Simulation summary

With HSE06 on r2SCAN geometries, we obtain for a Zn atom (bonded to 3 O and 1 H; to 3 O without the defect; 1.83 Å from the defect) at interstitial H (charge -1; as H on metal; nearest metals Ga at 1.7 Å, Zn at 1.8 Å, Ga at 3.1 Å, In at 3.4 Å and In at 3.5 Å) in underdense amorphous InGaZnO4 of density 4.75 g/cm³ (remark: such values missed their lab check; a learned potential made the glass; usually not the lowest form at this charge; the sign means little, as η is near 1) a nuclear quadrupole coupling constant C_Q of ⁶⁷Zn of 50.2 MHz.